{"compound": "GePoO₄", "space_group": "I4₁/amd", "method": "r²SCAN+D4", "volume [Å³ per atom]": 13.2}
{"compound": "SnLiP", "space_group": "P4/nmm", "method": "DFT-r2SCAN", "energy of formation [eV per atom]": -0.28}